antipolar o-ZrO2 (Pbca) with 6.25% Ga cation substitution compensated by 1.56% vacancies on the O sublattice, in-plane lattice fixed to the polar phase's (111) plane at +3% biaxial strain, most stable orientation of this phase, one Zr30Ga2O63 special quasirandom structure by HSE06 on r²SCAN+rVV10 geometries (remark: not checked against measurements) => calculated bandgap (counting any defect levels) 5.2 eV